First-principles data

Within ωB97M-V//r2SCAN+rVV10, TiCl4 adsorbed on bare wurtzite ZnO(10-10) (coverage 0.75 per nm², reacted: split into TiCl3 (on O and Zn) and Cl (on Zn), 1 Ti-Cl bond opened) (remark: not checked against measurements; other products may be lower) is found to have a reactive adsorption energy E<sub>ads</sub> vs. gas-phase adsorbate (more negative = stronger binding) of -3.62 eV.
Ta(NMe2)5 adsorbed on Si(100)-(2×1), with one F on each dimer atom (coverage 0.85 per nm², reacted: split into TaC8H24N4F (with F from the surface, unbound) and C2H6N (on Si), 1 Ta-N bond opened) was studied in r2SCAN+rVV10 (remark: not checked against measurements; other products may be lower), where its reactive adsorption energy E<sub>ads</sub> vs. gas-phase adsorbate (more negative = stronger binding) equals -1.61 eV.
EtSH adsorbed on hydroxylated bixbyite Y2O3(111), with 3.1 bridging OH per nm² (coverage 0.52 per nm², reacted: split into C2H5S (on Y) and H (on O), 1 S-H bond opened) was studied in r2SCAN+rVV10 (remark: not checked against measurements; other products may be lower), where its reactive adsorption energy E<sub>ads</sub> vs. gas-phase adsorbate (more negative = stronger binding) equals -2.01 eV.
acetic acid adsorbed on dried amorphous SiO2, with strained, exposed Si and 1.4 free OH per nm² (coverage 0.69 per nm², reacted: split into C2H3O2 (on Si) and H (on O), 1 O-H bond opened) was studied in r2SCAN+rVV10 (remark: this method missed its lab check; one small patch, and a learned potential made the glass; the surface is metastable, as it has a lower form; other products may be lower), where its reactive adsorption energy E<sub>ads</sub> vs. gas-phase adsorbate (more negative = stronger binding) equals -2.37 eV.
HCl on bare θ-TaN(0001) with an Ta outermost layer (coverage 1.12 per nm², reacted: split into Cl (on Ta) and H (on Ta), 1 Cl-H bond opened) was studied in vdW-DF2 (remark: the same calculation in r2SCAN+rVV10 missed its lab check; the surface is metastable, as it has a lower form; other products may be lower), where its reactive adsorption energy E<sub>ads</sub> vs. gas-phase adsorbate (more negative = stronger binding) equals -3.59 eV.
ZrCp(NMe2)3 adsorbed on TiN(111), with a full layer of O in the places of the next N, and H on one O in three (coverage 0.62 per nm², reacted: ZrC11H24N3 (with H from the surface, unbound)) was studied in rev-vdW-DF2 (remark: not checked against measurements; an idealized termination; other products may be lower), where its reactive adsorption energy E<sub>ads</sub> vs. gas-phase adsorbate (more negative = stronger binding) equals -1.73 eV.
Within rev-vdW-DF2//r2SCAN+rVV10, SiMe3(NHSiMe3) adsorbed on bare monoclinic HfO2(-111) (coverage 0.76 per nm², reacted: split into SiC3H9 (on O) and SiC3H10N (on Hf), 1 Si-N bond opened) (remark: not checked against measurements; other products may be lower) is found to have a reactive adsorption energy E<sub>ads</sub> vs. gas-phase adsorbate (more negative = stronger binding) of -1.96 eV.
Within rev-vdW-DF2//r2SCAN+rVV10, SiMe3Cl adsorbed on bare β-Ga2O3(010) (coverage 0.73 per nm², reacted: split into SiC3H9 (on O) and Cl (on Ga), 1 Si-Cl bond opened) (remark: not checked against measurements; the surface is metastable, as it has a lower form; other products may be lower) is found to have a reactive adsorption energy E<sub>ads</sub> vs. gas-phase adsorbate (more negative = stronger binding) of -2.43 eV.
Within HSE06-D3//r2SCAN+rVV10, GaEt3 adsorbed on bare Ge(100), with buckled dimers (p(2×2)) (coverage 0.78 per nm², reacted: split into GaC4H10 (on Ge) and C2H5 (on Ge), 1 Ga-C bond opened) (remark: the same calculation in r2SCAN+rVV10 missed its lab check; other products may be lower) is found to have a reactive adsorption energy E<sub>ads</sub> vs. gas-phase adsorbate (more negative = stronger binding) of -2.56 eV.
Within r2SCAN+rVV10, HCOOH on the clean rutile TiO<sub>2</sub>(110) surface (coverage 0.87 per nm², reacted: split into CHO2 (on Ti) and H (on O), 1 O-H bond opened) (remark: depends on the slab's thickness; other products may be lower) is found to have a reactive adsorption energy E<sub>ads</sub> vs. gas-phase adsorbate (more negative = stronger binding) of -2.24 eV.
Within ωB97M-V//r2SCAN+rVV10, Sn(NMe2)4 adsorbed on Si0.5Ge0.5(100)-(2×1), with one H on each dimer atom (coverage 0.82 per nm², reacted: split into SnC6H18N3 (on Ge) and C2H6N (on Si), 1 Sn-N bond opened) (remark: not checked against measurements; one random arrangement of the alloy; other products may be lower) is found to have a reactive adsorption energy E<sub>ads</sub> vs. gas-phase adsorbate (more negative = stronger binding) of -1.59 eV.
Within RPBE-D3//r2SCAN+rVV10, H<sub>2</sub>S on hydroxyl-covered α-Al<sub>2</sub>O<sub>3</sub> (1-102) with μ1-OH and bridging OH densities of 4.1 and 4.1 nm⁻², respectively (coverage 0.82 per nm², reacted: split into SH (on Al) and H (on O), 1 S-H bond opened) (remark: not checked against measurements; other products may be lower) is found to have a reactive adsorption energy E<sub>ads</sub> vs. gas-phase adsorbate (more negative = stronger binding) of -1.43 eV.
Within ωB97M-V//r2SCAN+rVV10, HfBr4 adsorbed on amorphous Si3N4 with 4.3 NH2 and 4.3 NH per nm² (coverage 0.86 per nm², reacted: split into HfBr3 (on N) and Br (on Si), 1 Br-Hf bond opened) (remark: not checked against measurements; one small patch, and a learned potential made the glass; the surface is metastable, as it has a lower form; other products may be lower) is found to have a reactive adsorption energy E<sub>ads</sub> vs. gas-phase adsorbate (more negative = stronger binding) of -2.41 eV.
Within r2SCAN+rVV10, ZrCp(NMe2)3 adsorbed on bare AlN(10-10) (coverage 0.59 per nm², reacted: split into ZrC9H17N2 (on Al and N) and C2H6N (on Al), 1 Zr-N bond opened) (remark: not checked against measurements; other products may be lower) is found to have a reactive adsorption energy E<sub>ads</sub> vs. gas-phase adsorbate (more negative = stronger binding) of -5.29 eV.
Within vdW-DF2, tricarbonyl(2,3-dimethylbutadiene)ruthenium adsorbed on Ru(0001), with a quarter layer of O in hcp hollows (2×2) (coverage 0.99 per nm², reacted: split into RuC8H10O2 (on Ru) and CO (on Ru), 1 Ru-C bond opened) (remark: not checked against measurements; other products may be lower) is found to have a reactive adsorption energy E<sub>ads</sub> vs. gas-phase adsorbate (more negative = stronger binding) of -1.40 eV.